How well do first-principles methods describe cubic CdTe?

Static dielectric constant. Calculations give 10.5 with r2SCAN+rVV10, 10.5 with r2SCAN+D3, 11.7 with PBE+D3, 9.68 with r2SCAN0, 11.4 with B3LYP, 10.5 with r2SCAN and r2SCAN+rVV10, 10.5 with r2SCAN+D4, 11.1 with revPBE+D3, 10.7 with r²SCAN, 12.6 with GGA-PBE, 11.9 with LDA, 10.3 with HSE06, 10.1 with PBE0 and 12 with GGA-PBEsol. Measurements give 10.2 (zincblende, 300 K) and 10.4 (single crystal, 293 K, polished on pitch, infrared reflectivity).

Cohesive energy. Calculations give 2.24 eV/atom with r²SCAN, 2.04 eV/atom with GGA-PBE, 2.291 eV/atom with AFQMC, 2.43 eV/atom with r2SCAN+rVV10 and 2.14 eV/atom with the RPA on formation and cohesion (on r2SCAN's orbitals). Measurements give 99 kcal/mol, or 2.15 eV per atom, 2.08 eV per atom (β, 298 K), 97 kcal/mol, or 2.1 eV per atom and 2.2 eV per atom.

Bulk modulus. Calculations give 30.3 GPa with RPBE, 38.4 GPa with AM05, 37.5 GPa with optB88-vdW, 40.87 GPa with vdW-DF-cx, 39.4 GPa with PBE0, 40.2 GPa with SCAN, 39 GPa with HSE06, 29.2 GPa with BLYP, 39.8 GPa with PET-MAD-S 1.6+D3(BJ) (machine-learned potential), 35.89 GPa with LAK, 35.42 GPa with GGA-PBE, 39.85 GPa with PBE+D3, 46.23 GPa with LDA and 40.2 GPa with MS2. In the lab it is 42.1 GPa.